Computed values

Task: estimate the PBEsol result for LiAgFeNi3O8 in R3m (remark: doubtful: the cell and its end members may not have kept one structure).
Answer: Li2FeNi3O8–Ag2FeNi3O8 mixing energy (R-3m endmembers as reference) 13.93 meV atom⁻¹